DFT results

Crystal  Space group  System  Theory  Remark  Total magnetic moment per cell [μ_B]  Largest atomic spin magnetic moment [μ_B]
rhombohedral lanthanum aluminum oxide  -  Ru substituting for Al (Ru_Al), x_Ru = 25%  WC  -  1  0.547
MgGa2SnN4  Pm  neutral Ga vacancy (site 2 of 2), 32-atom cell  r2SCAN meta-GGA  -  3  0.689
hexagonal LiO  P63/mmc  Ge substituting for Li (site 2 of 2), 1 in 16  r2SCAN meta-GGA  -  3  0.450
monoclinic indium digermanate  -  Re substituting for Ge (Re_Ge), 1 in every 8 substituted  DFT-LDA  doubtful: the moment doesn't fit the electron count, so bands are partly filled on this k-mesh  1.764  1.174